Computed values

GGA-PBEsol predicts that Ga substituting for Sn in SnGeSiN4 in Cc (1 in 4) has an energy of substitution of -0.57 eV.

r2SCAN meta-GGA gives a Hf_Ta center in C4Nb2TaTi in P2/m (substitution level 1/4) an energy of substitution of -0.63 eV.